Computed values

* clean m-ZrO2(001), etch step *OH + *OH → *O + H2O(g) (H2O forming from OH and a neighbouring OH; once the site has reacted with 2 HBr), surface area of 1.07 nm² per cell: r2SCAN+rVV10 (remark: not checked against measurements; a higher saddle may lie on the way; the initial surface may have a lower form; the product is barely a minimum; the saddle covers only a later part of the step; the saddle covers only part of the step; the surface is metastable, as it has a lower form) reverse barrier (from the adsorbed products) 0.00 eV